DFT results

According to r2SCAN, interstitial fluorine in a stack of amorphous HfO2 sandwiched between Ru(0001) electrodes (distance 7.4 Å to the electrode's outermost atomic plane, interface 1, in the a-HfO2 layer, 10.5×10¹³ cm⁻²) (remark: one site in one model; includes another atom's leaving its site) has a Bader charge transfer from defect to electrode, in electrons gained by the electrode of -0.59, a fluorine Bader charge of -0.80 e and a nearest-neighbour distance of the F atom (F–Hf) of 2.120 Å.
According to HSE06, the Ta site occupied by La in a stack of amorphous Ta2O5 between two TiN(001) contacts with an extra 5.2 O per nm² (mixed N/O site (1 N, 6 O), 2.9 Å from the electrode's outermost plane at interface 1, 8.6×10¹³ cm⁻²) (remark: one site in one model) has a Bader charge transfer from defect to electrode, in electrons gained by the electrode of -0.54 and a lanthanum Bader charge of 2.24 e.
According to HSE06, interstitial O in a stack of monoclinic HfO2(010) between Mo(110) electrodes (3.5 Å from the electrode's outer plane at interface 1, in the monoclinic HfO2, 9.4×10¹³ per cm²) (remark: one site in one model; the defect moves or rebonds away from this site) has a Bader charge transfer from defect to electrode, in electrons gained by the electrode of -0.99, a nearest-neighbour distance of the O atom (O–Hf) of 2.030 Å and an oxygen Bader charge of -1.36 e.